Simulation summary

Crystal & Case & Theory & Remark & Result \\
\hline
migration of atomic hydrogen out toward the stepped (211) face of iridium & hydrogen at 1.4 atoms per nm², moving from its lowest energy minimum at depths of 2.15 to 4.3 Å to its lowest at depths up to 2.15 Å & r²SCAN+rVV10 on rescaled rev-vdW-DF2 geometries & - & overall energy barrier without zero-point correction 0.36 eV \\
low-quartz SiO$_{2}$ (0001) surface covered with geminal silanols at 9.7 OH groups per nm² & etch step (*O)2SiF2 + HCl(g) + H2O(g) → (*O)SiClF2 + *OH + H2O(g) (HCl breaking the Si-O back bond, with H2O as the proton's relay), 1.44 nm² supercell & HSE06-D3(BJ)//r²SCAN+rVV10 with a ωB97M-V cluster correction & r2SCAN+rVV10 missed its lab check on barriers; a better way to the gas may need less; a higher saddle may lie on the way; a lower adsorbed state, with the proton already passed, may exist; the saddle covers only a later part of the step & maximum energy increase from any state to any later state along the reaction path, counting desorption 1.62 eV \\
outward transport of boron atoms at the CoSi$_{2}$ (111) facet terminated by silicon & boron at 2.0 atoms per nm², moving from its lowest energy minimum at depths of 2.58 to 5.16 Å to its lowest at depths up to 2.58 Å & rev-vdW-DF2 & not checked against measurements; the thin clean slab is slightly more stable with its upper planes slid & overall energy barrier without zero-point correction 0.48 eV; change in the energy barrier on including zero-point energy -0.04 eV; frequency factor at 300 °C 1.1e+13 s⁻¹ \\
inward hopping of B at the Cu (111) facet & starting at the energetically preferred surface site and ending at the preferred site in the first 2.15 Å below the surface, 2.0 B atoms/nm² & BEEF-vdW on rescaled rev-vdW-DF2 geometries & not checked against measurements & overall energy barrier without zero-point correction 0.22 eV \\
Mo(110) with a terrace O coverage of 0.9 nm⁻² & etch step *Mo + *O → MoO(g) (the Mo is an adatom, and takes O from the terrace), surface unit cell of 1.12 nm² & rev-vdW-DF2//r²SCAN+rVV10 & not checked against measurements; a higher saddle may lie on the way; its electronic state is in doubt; the open-shell product is less sure & highest overall barrier between any state and a later state, with the desorption step counted 6.78 eV \\
α-AlF$_{3}$(01-12) at its sixfold-coordinated site & ligand transfer F* + Si(CH3)4 → CH3* + SiF(CH3)3, which hands CH3 to a top Al atom (originally bonded to 6 F), surface unit cell of 1.92 nm² & ωB97M-V//r²SCAN+rVV10 & r2SCAN+rVV10 missed its lab check on barriers; a lower path may exist; the product has a lower form & highest overall barrier between any state and a later state, with the desorption step counted 2.59 eV \\
chlorine-passivated Si(100)-2×1 surface with one chlorine atom on each dimer atom & etch step (*Si)2(*SiCl)Si• + FNO(g) → (*Si)2(*SiCl)SiF + NO(g) (the dangling bond taking F from FNO), 1.18 nm² supercell & RPBE//r²SCAN+rVV10 & r2SCAN+rVV10 missed its lab check on barriers; no saddle was found; semilocal DFT tends to lower or remove radicals' barriers & maximum energy increase from any state to any later state along the reaction path, counting desorption 0.00 eV \\
inward hopping of H at the Rh (100) facet & starting at the energetically preferred surface site and ending at the preferred site in the first 2.15 Å below the surface, 1.7 H atoms/nm² & rev-vdW-DF2 & - & overall energy barrier without zero-point correction 1.19 eV; change in the energy barrier on including zero-point energy 0.02 eV; frequency factor at 300 °C 5.8e+12 s⁻¹ \\
inward hopping of B at the Al termination of Al$_{3}$Ta(110) & starting at the energetically preferred surface site and ending at the preferred site in the first 2.15 Å below the surface, 1.4 B atoms/nm² & RPBE on rescaled rev-vdW-DF2 geometries & not checked against measurements; a lower route may have been missed; the saddle leads to a state with a displaced host atom & overall energy barrier without zero-point correction 0.51 eV \\
inward hopping of C at the Nb (110) facet & starting at the energetically preferred surface site and ending at the preferred site in the first 2.15 Å below the surface, 1.6 C atoms/nm² & BEEF-vdW on rescaled rev-vdW-DF2 geometries & - & overall energy barrier without zero-point correction 1.12 eV \\
outward transport of oxygen atoms at the NiSi$_{2}$ (111) facet terminated by silicon & oxygen at 2.0 atoms per nm², moving from its lowest energy minimum at depths of 2.58 to 5.16 Å to its lowest at depths up to 2.58 Å & rev-vdW-DF2 & not checked against measurements; a whole plane shifted sideways, so it may depend on the slab's size & overall energy barrier without zero-point correction 0.80 eV; change in the energy barrier on including zero-point energy -0.03 eV; frequency factor at 300 °C 6e+12 s⁻¹ \\
monoclinic HfO$_{2}$(-111) ALD starting surface with 2.3 terminal hydroxyls and 2.3 bridging hydroxyls (OH) per nm² & reaction O-H* + Mo(NtBu)2(NMe2)2 → O-Mo(NtBu)2(NMe2)* + HNMe2 (first ligand exchange), surface cell area 1.31 nm² & HSE06-D3(BJ)//r²SCAN+rVV10 & r2SCAN+rVV10 missed its lab check on barriers; no saddle was found; the barrier from the intact adsorbed state is unknown & energetic span δE, max(E$_{j}$ − E$_{i}$) with state j after state i, desorption included 0.85 eV \\